Simulation summary

crystal & symmetry & system & functional & remark & result \\
\hline
Al2SbAs & P-4m2 & Rh on Al's site, an ordered alloy & DD-RSH-CAM & - & zero-phonon transition energy for hole capture by the q = -1 defect 1.05 eV; Franck–Condon relaxation energy on hole trapping by the -1 charge state 0.22 eV; average vibrational quantum for hole capture by a center of charge -1 25 meV; lower bound on the Huang–Rhys factor S for hole capture in charge state -1 8.8; classical activation energy for non-radiative capture of a hole by the defect with charge -1 0.78 eV; peak photon energy emitted if hole capture by the -1 charge state is radiative 0.83 eV \\
tantalum disilicide & P6222, #180 & O interstitial (O_{i}), energetically most favorable site, gaseous O2 as the O reservoir & r²SCAN+rVV10 on rescaled r²SCAN geometries & not checked against measurements & solution energy without ZPE correction -0.18 eV; heat of solution with the ZPE correction calculated in r2SCAN -0.14 eV \\
iridium monosilicide & Pnma, #62 & vacancy-mediated migration of Bi, at a Si lattice site with a paired Si vacancy, cell axes ordered b < a < c, rich limits bounded by the pure elements or by spontaneously forming vacancies, no competing compounds included & RPBE on r²SCAN geometries & the same calculation in r2SCAN missed its lab check; an upper bound; diffusion in real samples may be far faster & diffusion activation energy at the equilibrium vacancy concentration under Ir-rich conditions 2.72 eV; diffusion activation energy at the equilibrium vacancy concentration under Si-rich conditions 4.04 eV \\
SiO2(101) (α-cristobalite, 4.9 single silanols/nm²) & - & reaction O-SiMeCl2* + NH3 → O-SiMeCl(NH2)* + HCl (co-reactant's ligand exchange; following O-H* + SiMeCl3 → O-SiMeCl2* + HCl; the grafted Si is bonded to one O of the surface), cell area 1.63 nm² & r²SCAN+rVV10 & - & shift in the cell's dipole toward the vacuum after the step and purge of any gaseous product, referenced to the pre-step surface -0.01 e Å \\
hydroxylated monoclinic HfO2(-111) with 2.3 terminal and 2.3 bridging OH/nm² & - & reaction O-H* + O-AlMe(OiPr)* → (O)2Al(OiPr)* + CH4 (later ligand exchange; following O-H* + AlMe2(OiPr) → O-AlMe(OiPr)* + CH4; the grafted Al is bonded to one O and one OH of the surface), 1.31 nm² supercell & transition-state theory on HSE06-D3(BJ)//r²SCAN+rVV10 & r2SCAN+rVV10 missed its lab check on barriers & log₁₀ of the first-order rate constant for barrier crossing at 100 °C, in s⁻¹ -9.6; log₁₀ of the first-order rate constant for barrier crossing at 200 °C, in s⁻¹ -4.8; log₁₀ of the first-order rate constant for barrier crossing at 300 °C, in s⁻¹ -1.7; log₁₀ of the first-order rate constant for barrier crossing at 400 °C, in s⁻¹ 0.5 \\
dissociation equilibrium [Sn(NH3)(H2O)4]²⁺ ⇄ H⁺ + [Sn(NH3)(OH)(H2O)2]⁺ + H2O in aqueous medium & - & - & PBE0-D3(BJ)/SMD//B3LYP-D4 with no outer waters and a literature proton hydration energy & the same calculation in ωB97M-V/SMD missed its lab check; the method's mean absolute error on like measurements is 4.1 log units & acidity constant pK_a at 25 °C -0.2 \\
P21/c-phase ZrO2 doped with lanthanum (6.25% of cations), with oxygen vacancies on 1.56% of oxygen sites for charge compensation and on another 3.12% without compensation & - & stress-free, Zr30La2O61 SQS supercell, one configuration & r²SCAN+rVV10 & not checked against measurements & relative energy (polar Pca2_1 phase = 0) -7.5 meV per formula unit \\
indium aluminum phosphide InAlP2 & P-4m2, #115 & Nb-on-Al substitution (Nb_{Al}), growth conditions chosen to minimise the dopant's formation energy, chemical potentials of -1.45 eV (Nb) and -0.74 eV (Al) referenced to the elements & r²SCAN with HSE06 band edges & not checked against measurements & formation energy in the +2 charge state with the Fermi level at the valence band maximum 1.28 eV; formation energy in the +1 charge state with the Fermi level at the valence band maximum 1.62 eV; formation energy in the 0 charge state with the Fermi level at the valence band maximum 2.50 eV; formation energy in the -1 charge state with the Fermi level at the valence band maximum 4.64 eV; midgap formation energy 2.50 eV \\
otherwise unpassivated InAs(110) surface & - & reaction AsH2C(CH3)3(g) + CH3* → AsHC(CH3)3* + CH4(g) (exchange with a surface group; the molecule's H atom bonds to the surface group's C atom, and the rest of the molecule stays on the surface) at a surface In atom, neighbouring As site occupied by H, cell area 1.57 nm² & rev-vdW-DF2//r²SCAN+rVV10 & not checked against measurements & E_ads before reaction (negative = bound) -0.81 eV; net reaction energy including product desorption, from separated reactants to separated products -1.10 eV; reaction energy ΔE, separated reactants → adsorbed products (before desorption) -1.27 eV; E_des of the gaseous product 0.16 eV \\
amorphous In-Ga-Zn-O (In:Ga:Zn = 1:4:1) & - & O atom (bonded to 2 Ga and 1 Zn; 3.71 Å from the defect) at an O vacancy holding two H (charge +2; as one H on metal and a hydroxyl; the missing O was bonded to 1 In, 1 Ga and 1 Zn; nearest metals Ga at 2.0 Å, In at 2.2 Å, Zn at 2.2 Å, Ga at 3.2 Å and Ga at 3.8 Å) & HSE06 on r²SCAN geometries & such values missed their lab check; a learned potential made the glass & nuclear quadrupole coupling constant C_Q of ¹⁷O 5.37 MHz \\
the reaction Ru(CH2CHCHCH2)(PhEt)* → Ru(CH2CHCHCH)(PhEt)* + H* on Ru(0001) precovered with 0.6 PhEt per nm² & - & 1.59 nm² cell, PhEt: ethylbenzene & harmonic transition-state theory on r²SCAN+rVV10//rev-vdW-DF2 & the same calculation in rev-vdW-DF2 missed its lab check on clean surfaces' barriers; a bond is so stretched that an adsorbate may be little more than its pieces; may be too fast, as any rise to the separated fragments isn't counted & lg(k_fwd/s⁻¹) at 200 °C 11.9; lg(k_fwd/s⁻¹) at 300 °C 12.0; lg(k_fwd/s⁻¹) at 400 °C 12.0 \\
GaN(0001) with a mixed termination of 75% Ga–NH2 and 25% Ga–NH3, after Br replaces 5.7 × 10¹⁴ NH2 per cm² & - & reaction NH2(surface) + 1/2 Br2(g) → Br(surface) + 1/2 N2(g) + H2(g), 1.05 nm² supercell & RPBE//r²SCAN+rVV10 & not checked against measurements; a rebuilt layer, which a real surface needn't reach; the polar slab has an unscreened field & average ΔE of reaction over the coverage range from zero to the present coverage -0.58 eV \\
CrF3(01-12) at its fivefold site & - & reaction Cr(acac)2* + F* → Cr vacancy + CrF(acac)2(g) at a top Cr atom (originally bonded to 5 F), 1.27 nm² cell & HSE06-D3(BJ)//r²SCAN+rVV10 & not checked against measurements; a state may be metastable; crowded by its periodic images; includes a rearrangement of the surface & energy cost of releasing the etch product from the surface into the gas phase 5.80 eV \\
(111) face of bare rhodium & - & ordered monolayer of the thiol C11H24OS (R-SH → RS* + ½ H2, R = 11-hydroxyundecyl), surface density 4.02 molecules per nm², 1 in each cell & rev-vdW-DF2 & this kind of calculation missed its lab check & film thickness from the topmost atom of the uncoated substrate to the topmost atom of the monolayer, ignoring hydrogen 12.2 Å \\
MoC & P-6m2 & Mg migration by the interstitial mechanism & DFT (r2SCAN) & - & Bader charge of Mg in the lowest-energy configuration 1.53 e; Mg magnetic moment in the lowest-energy configuration 0 μ_B; defect relaxation volume in the ground state 14.8 Å³; shortest Mg-C distance in the lowest-energy state 1.88 Å; shortest Mg-Mo distance in the lowest-energy state 2.32 Å \\
elementary step C2H5* → CH3CH* + H* on the Si-terminated (210) surface of HfSi (cell with b < c < a) & - & - & RPBE//rev-vdW-DF2 & - & barrier height from the adsorbed reactant to the transition state 0.97 eV \\
amorphous ternary oxide containing gallium and zinc in a mole ratio of 1 to 2 & - & O atom (bonded to 2 Ga and 1 Zn at 1.84 to 1.94 Å), quenched, defect-free, sample ID 7 & r²SCAN with semicore states & such values missed their lab check; a learned potential made the glass & nuclear quadrupole coupling constant C_Q of ¹⁷O 5.07 MHz \\
Ge-Si bond oxidation by H2O2 + HCl in water (SiGe, cluster model Ge(SiH3)2(OH)-SiH3) & - & 3 additional explicit water molecules, 1 M preassociated etchant, stepwise oxidation & ωB97M-V/C-PCM//B3LYP-D4 & this method missed its lab check; the change with temperature is unreliable; ωB97M-V's barriers for Ge and SiGe are far above those from measured etch rates & log10 of the per-bond transition state theory rate in s⁻¹ at 80 °C with 1 M preformed etchant complex -0.6 \\
reaction Al(CH3CH(CH2)CH3)(hfac)* → Al(hfac)* + CH3CH(CH2)CH3* on Al/Cu-terminated η2-CuAl(001) (axes b < c < a) & - & hfac: hexafluoroacetylacetonate & optB88-vdW//rev-vdW-DF2 & this method puts whole depositions too far uphill & reaction energy with each species adsorbed separately 0.63 eV \\
a W vacancy near the interface of amorphous HfO2 on monolayer WSe2 & - & 3.2 Å into the monolayer WSe2 from interface 2, at a site bonded to 6 Se, Fermi level at the VBM of monolayer WSe2, against bcc W & HSE06+D3(BJ) & one site in one model; a broken-symmetry spin state; a hybrid's energy for a metal is a doubtful reference; not checked against measurements & formation energy (q = -2) 6.88 eV \\
silicon on Ru sites in the RuAl(110) / Ta-terminated WC-type TaN(0001) coincidence interface & - & Ru replaced by a solute atom 1.5 Å from the interface, coverage one solute per 1.51 nm², 6 and 10 surface cells matched, relative rotation 24.7°, TaN strained 1.6% and -0.5% & DFT (r2SCAN) & not checked against measurements; an idealized interface, with no sites tried inside the TaN; the solute has traded sites with a host atom; the solute relaxes over 1 Å off that site & impurity segregation energy with respect to a substitutional lattice site in bulk RuAl (negative if bound) -0.53 eV \\
niobium nitride & P-6m2, #187 & Ir-on-N substitution (Ir_{N}) & PBEsol on r²SCAN geometries & not checked against measurements & solution energy of Ir relative to bulk Ir and N2 9.72 eV \\
cubic yttrium oxide & - & Hf–N complex (Hf_{Y}–N_{O}), charge +1, spin 1/2, on the Y site with 6 O at a mean 2.28 Å, about C1 symmetry, nucleus: Y with 5 O at 2.21 to 2.31 Å and 1 N at 2.50 Å, 2.5 Å from the atom with the most spin & DD-PBE0 on HSE06 geometries & the isotropic part lacks core polarization & isotropic HFCC of ⁸⁹Y -17.4 MHz; Y-89 axial HFCC b (A∥ = a_iso + 2b) -5.73 MHz \\
gas-phase dissociative ionization e⁻ + Ti(MeCp)H3 → TiH3⁺ (rearranged) + MeCp + 2 e⁻ & - & - & PBE0-D3(BJ)//ωB97X-D3(BJ) & not checked against measurements & reaction threshold energy from thermochemistry at 0 K 10.90 eV \\